Crystal  Space group  Method  Atomic volume [Å³ per atom]
tetragonal NaLi2CuH4  I-42m  r2SCAN meta-GGA  9.9
monoclinic Fr2Tl3Sb  C2/c  r2SCAN meta-GGA  45.4
tetragonal Sr2NiZnN  P4/mmm  r2SCAN meta-GGA  21.1
Ba9In3N2  P63/mmc  r2SCAN meta-GGA  38.9